Calculated properties

Formula, Symmetry, Case, Functional, Remark, Formation energy [eV/atom], experiment
rhombohedral Zr2TiS3Se3, No. 146, -, MS2, doubtful: it includes the strain energy of another functional's geometry, -1.48, -
monoclinic AuAgBiSe3, No. 11, -, HSE06, doubtful: it includes the strain energy of another functional's geometry, -0.11, -
orthorhombic CaRu2CP, No. 63, -, PET-OMat-S (machine-learned potential), -, -0.51, -
CuAsO2, P-1, -, rVV10, -, -0.92, -
tetragonal InSn3Se4, No. 123, -, PBEsol, -, -0.44, -
orthorhombic BaSr2Au3Zn6Ga3, No. 42, -, MACE-MPA-0 (machine-learned potential), -, -0.43, -
monoclinic Ag2Sn2SiGeSe8, No. 5, -, TM, doubtful: it includes the strain energy of another functional's geometry, -0.19, -
trigonal CdHgSSe, No. 156, -, PBEsol+D3(BJ), -, -0.36, -
orthorhombic PbCd3Se2TeS, No. 42, -, HSE06, -, -0.59, -
tetragonal Cs10AgAuO4Te2, No. 139, -, r2SCAN, -, -1.17, -
orthorhombic CrAlSe3, No. 36, "2D form, 1L", HSE06, doubtful: it includes the strain energy of another functional's geometry, -0.94, -
monoclinic AsP, No. 12, -, HSE06+D3(BJ), doubtful: it includes the strain energy of another functional's geometry, 0.14, -
PtAuGa2, Pmc21, -, r2SCAN, -, -0.48, -
tetragonal Ta12OsRu3, No. 139, -, PET-OMat-S (machine-learned potential), -, -0.27, -
KRhF6, R-3m, -, PBEsol, -, -1.86, -
tetragonal BiOCl, No. 129, -, rSCAN, doubtful: it includes the strain energy of another functional's geometry, -1.41, "formation enthalpy -371.1 kJ/mol, or -1.282 eV/atom (tetragonal, 298 K)"
cubic Ca2AuBi, No. 225, -, LAK, doubtful: it includes the strain energy of another functional's geometry, -0.84, -
Hf3Co2Cu, P4/mmm, -, r2SCAN, -, -0.21, -
orthorhombic WInO4, No. 47, -, LAK, doubtful: it includes the strain energy of another functional's geometry, -2.02, -
orthorhombic Ba2SiS4, No. 40, -, r2SCAN, -, -1.84, -
rhombohedral MgCdHg2Te4, No. 160, -, PBEsol, -, -0.37, -
monoclinic Ir3Zn7, No. 12, -, r2SCAN, -, -0.24, -
triclinic Al6B2N2As5P, No. 1, -, PET-OMat-S (machine-learned potential), -, -0.29, -
trigonal Na2LiCoH6, No. 164, -, MACE-MPA-0 (machine-learned potential), -, -0.33, -
monoclinic Ga4TaNb3O16, No. 5, -, HSE06, -, -2.49, -
MgZr, P4/nmm, -, vdW-DF3-opt1, doubtful: it includes the strain energy of another functional's geometry, -0.02, -
monoclinic Ca2HgBr6, No. 12, -, MACE-MPA-0+D3(BJ) (machine-learned potential), -, -1.81, -
triclinic ScPd4Au5, No. 2, -, MACE-MPA-0 (machine-learned potential), -, -0.38, -
orthorhombic Fe3Co2Si3, No. 65, -, PBEsol, -, -0.51, -
triclinic Au8ZnAl2, No. 2, -, PBEsol, -, -0.24, -
monoclinic Ag2N2C2SO, No. 6, -, r2SCAN+D3(BJ), -, -0.02, -
monoclinic Zn2HfSnO6, No. 14, -, LAK, doubtful: it includes the strain energy of another functional's geometry, -2.42, -